Simulation summary

| Compound | Space group | System | Theory | Calculated band gap [eV] |
|---|---|---|---|---|
| calcium hafnium sulfide (CaHfS$_3$) | Cmcm | - | r2SCAN+rVV10 | 0.85 |
| VLaN$_3$ | P1 | - | hybrid DFT (HSE06) | 1.62 |
| Cu$_2$TlS$_2$ | I4/mmm | - | DFT (r2SCAN) | 0.00 |
| Cd2PtTe2Br4 | R-3m | - | vdW-DF3-opt2 | 0.55 |
| MgCsAs | P4/nmm | - | G0W0 with spin-orbit coupling | 2.21 |
| UBa$_2$O$_4$Se$_2$ | C2/m | - | hybrid DFT (HSE06) | 0.00 |
| Ti$_2$HfK$_6$O$_9$ | Amm2 | - | hybrid DFT (HSE06) | 5.32 |
| BiI$_2$Cl | C2/m | - | hybrid DFT (HSE06) | 2.52 |
| In$_3$LuSr$_2$O$_8$ | Pmn2$_1$ | - | an optimally tuned hybrid with spin-orbit coupling | 4.54 |
| tripotassium orthovanadate (K$_3$VO$_4$) | Pmn2$_1$ | - | hybrid DFT (HSE06) | 5.36 |
| BiAlB$_2$O$_6$ | R$\bar{3}$ | - | hybrid DFT (HSE06) | 5.59 |
| ordered HfSe$_{0.4}$S$_{2.6}$ | P2$_1$/m | - | HSE06+D3 | 1.79 |
| Cu$_3$TlSe$_2$ | C2/m | - | hybrid DFT (HSE06) | 0.76 |
| TlGa(BO3)2 | R-3 | - | hybrid DFT (HSE06) | 3.60 |
| CsAlP2O7 | P21/c | - | hybrid DFT (HSE06) | 7.52 |
| Tl$_6$Si$_2$O$_7$ | R$\bar{3}$ | - | hybrid DFT (HSE06) | 2.83 |
| LiCa2Si2 | P4/mbm | - | DFT (r2SCAN) | 0.00 |
| IrLaAsO | P4/nmm | - | DFT (r2SCAN) | 0.00 |
| LiGeI3 | P1 | - | hybrid DFT (HSE06) | 2.18 |
| ZnLi$_2$O$_2$ | P$\bar{4}$m2 | - | r2SCAN+D4 | 3.30 |
| scandium orthotantalate (ScTaO$_4$) | I4$_1$md | start: r²SCAN | GW (G0W0@r2SCAN) | 5.20 |
| Nb$_3$H | I$\bar{4}$m2 | - | DFT (r2SCAN) | 0.00 |
| BaNa$_2$K$_2$P$_2$ | R$\bar{3}$m | - | hybrid DFT (HSE06) | 1.53 |
| CoZr$_3$ | Cmcm | - | DFT (r2SCAN) | 0.00 |